{"compound": "OH-terminated a-Al2O3, reconstructed, then dosed with HCl at 7.2 nm⁻²", "system": "recoil ejection of HCl from the surface, kick along the outward normal to the group HCl as a whole, which has no covalent bonds to the surface and whose Cl is outermost, 1.11 nm² cell at 0 K, one trajectory after a recoil of 0.3336 eV", "method": "r2SCAN molecular dynamics", "remark": "may be off, as the trajectory didn't conserve energy well; a learned potential made the glass", "displacement of the most displaced slab atom as the departing HCl clears the surface [angstrom]": 1.07}
{"compound": "surface obtained by adding 3.6 O atoms per nm² to bare Al(111)", "system": "recoil ejection of AlO from the surface, kick along the outward normal to the group AlO as a whole with ligands that it shared with its neighbours, which has 6 Al-Al, 1 Al-O and 2 O-Al bonds to the surface and whose Al lies 0.61 Å below the highest atom, 0.83 nm² cell at 0 K, one trajectory after a recoil of 12.33 eV", "method": "r2SCAN molecular dynamics", "displacement of the most displaced slab atom as the departing AlO clears the surface [angstrom]": 2.50}
{"compound": "p(2×2)-reconstructed Ge(100) slab (initially adsorbate-free, tilted dimers) with Br added at a surface density of 12.5 nm⁻²", "system": "recoil ejection of GeBr2 from the surface, kick along the outward normal to the group GeBr2 as a whole, which has 2 Ge-Ge bonds to the surface and whose Ge lies 1.57 Å below the highest atom, 1.28 nm² cell at 0 K, one trajectory after a recoil of 3.29 eV", "method": "r2SCAN molecular dynamics", "displacement of the most displaced slab atom as the departing GeBr2 clears the surface [angstrom]": 1.85}
{"compound": "hydrogen-terminated silicon (100)-(2×1) with singly capped dimer atoms and 5.1 × 10¹⁴ cm⁻² of bromine in place of hydrogen", "system": "recoil ejection of SiBr from the surface, kick along the outward normal to the group SiBr as a whole, which has 3 Si-Si bonds to the surface and whose Si lies 2.08 Å below the highest atom, 1.18 nm² cell at 0 K, one trajectory after a recoil of 17.54 eV", "method": "r2SCAN molecular dynamics", "displacement of the most displaced slab atom as the departing SiBr clears the surface [angstrom]": 0.49}
{"compound": "Si0.5Ge0.5(100)-(2×1), with one H on each dimer atom, then modified (H replaced by Cl: 1.6 per nm²)", "system": "recoil ejection of SiCl from the surface, kick along the outward normal to the group SiCl as a whole, which has 3 Si-Ge bonds to the surface and whose Si lies 1.94 Å below the highest atom, 1.22 nm² cell at 0 K, one trajectory after a recoil of 8.05 eV", "method": "r2SCAN molecular dynamics", "displacement of the most displaced slab atom as the departing SiCl clears the surface [angstrom]": 1.12}